Simulation summary

## double perovskite Ba₂O₆ScTa
DFT-r2SCAN results
net magnetic moment: 0.0 μB/atom

## PrAgAsP (P21/m)
r2SCAN+rVV10 results
remark: 4f moments left out
net magnetic moment: 0.0 μB/atom

## AlGd₃ (Pm-3m)
DFT-r2SCAN results
net magnetic moment: 5.8 μB/atom

## Cs2MgCl4 (I4/mmm)
PBE0 results
net magnetic moment: 0.0 μB/atom

## STa₆ (P-1)
r2SCAN+rVV10 results
net magnetic moment: 0.0 μB/atom

## GaNbOs₂ (Fm-3m)
DFT-r2SCAN results
net magnetic moment: 0.0 μB/atom

## MgPRu₂ (Fm-3m)
DFT-r2SCAN results
net magnetic moment: 0.0 μB/atom

## Au5Al (C2/m)
DFT-r2SCAN results
net magnetic moment: 0.0 μB/atom